Calculated properties

* a free-standing (100) film of 4 cation layers cut from polar orthorhombic (Pca21) Hf0.5Zr0.5O2, polar axis c, Hf and Zr in alternate planes, in-plane lattice relaxed, with areas as cut, bare, faces named by its polarization as cut: one-shot HSE06 on r2SCAN+rVV10 orbitals and geometries (remark: not checked against measurements; the film left that phase as it relaxed, and what it became depends on the search; the k-mesh can miss a band edge) ionisation energy (polarization's positive face) 9.26 eV, ionisation energy (polarization's negative face) 9.25 eV, electron affinity (polarization's positive face) 3.40 eV, electron affinity (polarization's negative face) 3.39 eV, computed band gap (counting any surface states) 5.86 eV
* Pca2_1 HfO2 (110) slab in vacuum (8 cation layers), polar along c, peroxide formed by adding 1 O to each face of the 36 Å² cell: HSE06 on r2SCAN+rVV10 geometries (remark: this method missed its lab check; the k-mesh can miss a band edge) ionisation energy (from the bulk band edge, face with the higher vacuum level) 9.39 eV, ionisation energy (from the bulk band edge, face with the lower vacuum level) 7.44 eV
* a free-standing (111) film of 5 cation layers cut from polar orthorhombic (Pca21) ZrO2, polar axis c, with 1 × (O replaced by N on the positive face and H⁺ added on the negative face) per 46 Å² cell: r2SCAN+rVV10 (remark: the same calculation in HSE06 missed its lab check; sensitive to the arrangement of H; the k-mesh can miss a band edge) ionisation energy (from the bulk band edge, polarization's positive face) 6.85 eV, ionisation energy (from the bulk band edge, polarization's negative face) 6.43 eV